{"formula": "intermetallic Mn2Pd", "sg": "Cmcm, no. 63", "xc": "r²SCAN", "ΔE = E(FM) − E(lowest order, noncollinear included) [meV per magnetic atom]": 247}